First-principles data

crystal	space group	case	method	remark	result	measured
Pb$_4$SnSeTe$_4$	Imm2	-	HSE	-	calculated bandgap energy 0.80 eV	-
2H-SiC	P63mc	(10-10) surface, 16.1 Å film, hydrogen-capped	HSE06@PBE	-	calculated bandgap energy 3.52 eV	bulk SiC (2H, P63mc): band gap = 3.3 eV (298 K, indirect, approximate)
LaYScAlO$_6$	I$\bar{4}$	-	GGA-PBEsol	-	atomic volume 11.5 A^3/atom	-
Pb$_6$SiO$_8$	P6$_3$mc	neutral Li$_{i}$ defect, 30-atom cell, μ$_i$ = μ$_i$(pure element)	SevenNet-0 (machine-learned potential)	-	E$_f$ -1.96 eV	-
rock-salt LiCl	Fm$\bar{3}$m	-	HSE06@PBE	-	calculated widest band gap in the vicinity of the Fermi level 7.833 eV; calculated E$_{gap}$ (HOMO-LUMO) 7.833 eV	band gap = 9.4 eV (NaCl structure)
Mg4InSb	R-3m	Ga substituting for Sb, 1 in 4	rSCAN	doubtful: it includes the strain energy of another functional's geometry	substitution energy E$_{sub}$ 0.44 eV	-
InAlO3	R3m	(11-20) surface, 8.1 Å film	GGA-PBEsol	-	ionization energy 6.57 eV	-
InGaN$_2$	Pmn2$_1$	-	CHGNet 0.3.0 (machine-learned potential)	-	θ$_D$^el 362.0 K	-